| Formula | Space group | Functional | Remark | Magnetic moment [μB per atom] |
|---|---|---|---|---|
| Fe3Nb5 | Im-3m, No. 229 | GGA-PBEsol | - | 0.2 |
| CrMg5As4 | P2_1/m, No. 11 | r2SCAN+rVV10 | the magnetic order is undecided | 0.0 |
| SrCuIn5 | P4/mmm | r²SCAN | - | 0.0 |
| SrZn2N2 | P-3m1 | r²SCAN | - | 0.0 |
| SrCuScSe3 | Cmcm | r2SCAN+rVV10 | - | 0.0 |
| Mg2Cu2O3 | Pmm2, No. 25 | r²SCAN | - | 0.0 |
| Ni2Sb2Te5 | Cm, No. 8 | r2SCAN+rVV10 | - | 0.0 |
| Ni6Y3N | P2_1/m, No. 11 | r²SCAN | the magnetic order is undecided | 0.1 |
| Cu2CTe3 | P2_1/m, No. 11 | r2SCAN+rVV10 | - | 0.0 |
| Ni3GeS5 | Pmn21 | r2SCAN+rVV10 | - | 0.0 |
| ZrCr2NiO6 | P2/c, No. 13 | r2SCAN+U | - | 0.0 |
| RhSbSe | P2_13, No. 198 | r2SCAN+rVV10 | - | 0.0 |
| FeCuCa2O3S | P4/nmm, No. 129 | r²SCAN | - | 0.0 |
| PbMgO3 | R3c | r²SCAN | - | 0.0 |
| Hg4InAsSe4 | R3m | r2SCAN+rVV10 | - | 0.0 |
| Y2Sr3Si3 | C2/c, No. 15 | r²SCAN | the magnetic order is undecided | 0.0 |